DFT results

## orthorhombic Sr-Ni-In compound SrNiIn2 (Cmcm)
r2SCAN results
remark: metallic, and in good metals electrons carry most of the heat
bulk modulus divided by modulus of rigidity: 2.77
longitudinal sound velocity vL: 3.63 km/s
transverse speed of sound: 1.79 km/s
Debye-averaged speed of sound: 2.01 km/s
Debye temperature: 205 K
minimum lattice thermal conductivity: 0.47 W/(m K)

## tetragonal ThAgPO (P4/nmm)
r2SCAN results
main component Vzz of the EFG tensor at Th: 22.0 ×10²¹ V/m²
ηQ(Th): 0.00
absolute value of the nuclear quadrupole coupling constant of thorium: 1654 MHz
highest-frequency Th NQR line: 496 MHz
main component Vzz of the EFG tensor at Ag: -0.51 ×10²¹ V/m²
ηQ(Ag): 0.00

## rhombohedral La-Y-Au compound LaY3Au4 (R-3m)
r2SCAN results
reflectivity for light of wavelength 450 nm: 48 %
reflectivity for light of wavelength 550 nm: 46 %
reflectivity for light of wavelength 633 nm: 53 %
reflectivity for light of wavelength 650 nm: 54 %

## rhombohedral bismuth scandium fluoride (BiScF6) (R-3)
r2SCAN results
bulk modulus divided by modulus of rigidity: 0.47
longitudinal sound velocity vL: 2.37 km/s
transverse speed of sound: 1.77 km/s
Debye-averaged speed of sound: 1.90 km/s
Debye temperature: 217 K
minimum lattice thermal conductivity: 0.49 W/(m K)